First-principles data

r2SCAN+rVV10 run on ordered In0.75Al0.25As (P-43m), nitrogen interstitial (N_{i}), chemically ordered alloy (remark: a lower state may be missing) finished: number of unpaired electrons (q = +1) = 0.0, number of unpaired electrons (q = 0) = 1, number of unpaired electrons (q = -1) = 0.0
DD-r2SCAN run on β-N4Si3 (P63/m), cadmium substituting for silicon (Cd_{Si}), net spin moment: 1 μB for charge -1, 0 μB for charge -2 (remark: such values missed their lab check) finished: emission bandwidth at 0 K for electron capture by a center of charge -1 = 0.62 eV, full width at half maximum of the emission band at 0 K for hole capture at charge -2 = 0.56 eV
a collision-limit estimate on PBE0-D3(BJ) run on gas-phase reaction SnMe3(NC4H8) → SnMe3 + NC4H8, NC4H8: pyrrolidino (remark: not checked against measurements) finished: upper limit of log10 k∞ (k∞ in s⁻¹) at 200 °C = -7.8, upper limit of log10 k∞ (k∞ in s⁻¹) at 300 °C = -3.0, upper limit of log10 k∞ (k∞ in s⁻¹) at 400 °C = 0.3
PBEsol ΔSCF on r2SCAN+rVV10 geometries run on hydroxylated monoclinic ZrO2(-111) surface (4.5 bridging OH/nm²), surface Zr atom (bonded to 6 O, and to N of the adsorbate; 1.5 Å below the adsorbate-free surface's top heavy atom) beside intact adsorbed SiMe3(NMe2), at a coverage of 0.75/nm² (remark: its lab check passed, but had no case like this; its calibration, in a metal, may not carry over; a bond of the surface opens; less sure for a transition metal in a compound) finished: Zr 3d5/2 core-electron binding energy (CEBE) from the adsorbate-free substrate's vacuum level on a scale anchored to one measured line = 185.69 eV
transition-state theory on HSE06-D3(BJ)//r2SCAN+rVV10 run on Ge(111)-H surface, reaction SiH2Cl2(g) + H* → SiH2Cl* + HCl(g) (exchange with a surface group; the two bonds swap partners) at a surface Ge atom, 1.25 nm² surface cell (remark: not checked against measurements) finished: log10 of the rate in s⁻¹ per unoccupied site for gas-phase reactant at 1 Torr crossing the barrier at 300 °C = -11.8, log10 of the rate in s⁻¹ per unoccupied site for gas-phase reactant at 1 Torr crossing the barrier at 400 °C = -9.7, log10 of the rate in s⁻¹ per unoccupied site for gas-phase reactant at 1 Torr crossing the barrier at 500 °C = -8.1, log10(k/s⁻¹) from the adsorbed state at 300 °C = -3.7, log10(k/s⁻¹) from the adsorbed state at 400 °C = -1.2, log10(k/s⁻¹) from the adsorbed state at 500 °C = 0.5
HSE06+rVV10 on r2SCAN+rVV10 geometries run on one Sb atom on suspended single-layer 1H-MoSe2 with two vertically aligned Se vacancies, one per face (remark: the same calculation in r2SCAN+rVV10 missed its lab check) finished: Eb at the lowest-energy site, relative to the free atom (positive = bound) = 3.45 eV, energy at the penetration transition state, referenced to the free atom = -1.61 eV, energy relative to an adatom on the pristine sheet at its deepest site = -3.11 eV, saddle-point energy for permeation through the sheet, relative to an adatom on the pristine sheet = -1.27 eV
HSE06 ΔSCF on r2SCAN+rVV10 geometries run on pristine MgO (100) facet, C atom (bonded to 2 O, and to O of the surface) of intact adsorbed CO2, at a coverage of 0.71/nm² (remark: less sure, as electrons probably drifted into a level that the hole pulls down) finished: C 1s core-electron binding energy (CEBE) from the adsorbate-free substrate's vacuum level on a scale anchored to one measured line = 294.08 eV
LAK on r2SCAN geometries run on a-Ga-Zn-O (cation ratio Ga:Zn = 1:2), Ga atom (neighbours O at 1.81, 1.86 and 1.87 Å; nearest metal Ga at 2.88 Å; 1.9 Å from the defect) at an O vacancy (charge +1; the missing O was bonded to 3 Ga; nearest metals Ga at 1.6 Å, Ga at 1.9 Å, Ga at 2.4 Å, Zn at 3.5 Å and Zn at 3.7 Å) (remark: not checked against measurements; a learned potential made the glass; the isotropic part lacks core polarization; this form is never the stable one in HSE06) finished: ⁶⁹Ga isotropic hyperfine coupling constant = 833 MHz, gallium-69 principal hyperfine value of least magnitude = 775 MHz, principal ⁶⁹Ga hyperfine coupling constant of intermediate magnitude = 779 MHz, gallium-69 principal hyperfine parameter A of largest magnitude = 947 MHz
ωB97X-D3(BJ) run on gaseous InMe(OMe)2, name: dimethoxo(methyl)indium finished: Hirshfeld charge on In = 0.74 e, sum of Hirshfeld atomic charges over the CH3 ligand = -0.10 e, Hirshfeld fragment charge of each methoxido ligand = -0.32 e
HSE06 on r2SCAN geometries run on amorphous multicomponent oxide with In, Ga and Zn cations in a mole ratio of 3:1:2, Ga atom (bonded to 4 O; 3.56 Å from the defect) at an O vacancy (charge 0; the missing O was bonded to 3 In; nearest metals In at 1.8 Å, In at 1.8 Å, In at 2.1 Å, Ga at 3.6 Å and Zn at 3.7 Å) (remark: such values missed their lab check; a learned potential made the glass) finished: quadrupole interaction constant C_Q of the ⁷¹Ga nucleus = -11.1 MHz
HSE06 on r2SCAN geometries run on amorphous Ga2O3, Ga atom (bonded to 4 O; to 5 O without the defect; 2.97 Å from the defect) at an O vacancy (charge +2; the missing O was bonded to 3 Ga; nearest metals Ga at 2.0 Å, Ga at 2.1 Å, Ga at 2.7 Å, Ga at 3.0 Å and Ga at 3.0 Å) (remark: such values missed their lab check; a learned potential made the glass) finished: quadrupole interaction constant C_Q of the ⁷¹Ga nucleus = 18.9 MHz
r2SCAN ΔSCF on r2SCAN+rVV10 geometries run on hydroxylated (0001) surface of α-Al2O3 with a bridging OH density of 15.3 nm⁻², surface O atom (bonded to H and 2 Al, and to S of the adsorbate; donating 2 H bonds to O; level with the adsorbate-free surface's top heavy atom) beside adsorbed atomic S, at a coverage of 0.73/nm² (remark: its lab check passed, but had no case like this) finished: O 1s core-electron binding energy (CEBE) from the adsorbate-free substrate's vacuum level on a scale anchored to one measured line = 537.40 eV, XPS chemical shift of O 1s from the substrate component = 3.16 eV, initial-state contribution to the O 1s core-level shift relative to the substrate peak = 2.99 eV, core-hole screening contribution to the O 1s BE shift relative to the substrate signal = 0.17 eV
HISS run on an O vacancy with added H near the interface of amorphous HfO2 on amorphous SiO2, 1.2 Å into the amorphous HfO2 from interface 1 (remark: one site in one model; a metastable level in HSE06; the same calculation in HSE06 missed its lab check) finished: thermodynamic transition level ε(+1/0) relative to the valence band maximum of amorphous HfO2 = 5.26 eV
HSE06 on r2SCAN geometries run on amorphous In-Ga oxide (In:Ga = 3:1), O atom (neighbours In at 2.04 Å (which has 5 O), In at 2.14 Å (6 O), In at 2.17 Å (5 O); 5.48 Å from the defect) at an O vacancy holding one H (charge 0; as H on metal; the missing O was bonded to 2 In and 2 Ga; nearest metals Ga at 2.0 Å, In at 2.3 Å, Ga at 2.4 Å, In at 2.4 Å and Ga at 3.4 Å) (remark: not checked against measurements; a learned potential made the glass; it may ionize in a larger cell; this form is never the stable one in HSE06) finished: ¹⁷O isotropic hfcc = -68.1 MHz, principal ¹⁷O hyperfine coupling constant of smallest magnitude = -58.2 MHz, oxygen-17 principal hyperfine parameter A of intermediate magnitude = -58.5 MHz, ¹⁷O hyperfine principal value (largest in magnitude) = -87.5 MHz
r2SCAN+rVV10 run on Mg:ZrO2 in the antipolar Pbca phase, 3.12 cation% Mg, with compensating V_O on 1.56% of O sites, in-plane cell vectors of the polar phase's (111) plane scaled by +1% biaxial strain, own orientation of lowest energy, one special quasi-random Zr31MgO63 cell (remark: not checked against measurements) finished: computed energy gap (counting any defect levels) = 4.0 eV
r2SCAN ΔSCF on r2SCAN+rVV10 geometries run on pristine GaAs (110) facet, C atom (in C2H5Zn; bonded to 2 H, C and Zn) of reacted ZnEt2 (split into C2H5Zn (on As) and C2H5 (on Ga)), at a coverage of 0.74/nm² (remark: its lab check passed, but had no case like this; other products may be lower) finished: C 1s core-electron binding energy (CEBE) from the adsorbate-free substrate's vacuum level on a scale anchored to one measured line = 288.62 eV